Y5FeSb3 in P63/mcm / r2SCAN meta-GGA / formation energy: -0.82 eV per atom
VCo3B6 in Amm2, no. 38 / r2SCAN meta-GGA / volume per atom: 7.6 A^3/atom
MgRhGa in P4/nmm, no. 129 / r2SCAN meta-GGA / volumetric mass density: 6.27 g/cm³ / decomposition energy ΔEd (compound minus competing phases): 23 meV per atom / E_coh: 3.90 eV per atom / density of states at the Fermi level: 0.23 per eV per atom
LaMnNi4 in F-43m, transition: Curie / PBE force theorem, mean field / Curie point from molecular-field theory with force-theorem exchange constants: 299 K
LiIrH8 in P4_2/n, no. 86 / r2SCAN meta-GGA / formation energy: -0.10 eV per atom
Sm2MgPt2 in P4/mbm, no. 127 / r2SCAN meta-GGA / volumetric mass density: 10.35 g/cm³ / decomposition energy ΔEd (compound minus competing phases): 41 meV per atom / density of states at the Fermi level: 0.67 per eV per atom
MgCuSn in Pnma, no. 62 / r2SCAN meta-GGA / net magnetization: 0.00 μ_B/atom
AgInGeS4 in I-4, no. 82 / r2SCAN+rVV10 / formation energy: -0.50 eV per atom